an oxygen vacancy near the a-SiO2/β-Ga2O3(010) interface (distance to interface 1 = 1.5 Å, in a-SiO2, Si coordination number 2) was studied in TASK (remark: one site in one model; shallow levels aren't counted; includes a wider rearrangement of the stack), where its stable charge with the Fermi level at the VBM of β-Ga2O3 equals 2 e and its stable charge with the Fermi level at the CBM of β-Ga2O3 equals 0.00 e.